First-principles data

formula; space group; functional; formation energy from the elements [eV atom⁻¹]
AlGe2P; Pmm2; DFT (r2SCAN); -0.3
ordered Sb2Se2.5S0.5; R3m, #160; r2SCAN+rVV10; -0.3